First-principles data

Formula & Case & Functional & Summed spin population Σρ(Hf) [electrons] & Summed spin population Σρ(O) [electrons] & Summed spin population Σρ(Sc) [electrons] & Summed spin population Σρ(W) [electrons] \\
\hline
monoclinic HfO$_{2}$ & tungsten substituting for hafnium neighboring scandium substituting for hafnium, q = +2, S = 1/2, approximately C1 symmetry & r²SCAN on HSE06 geometries & -0.04 & 1.05 & -0.01 & 0.00 \\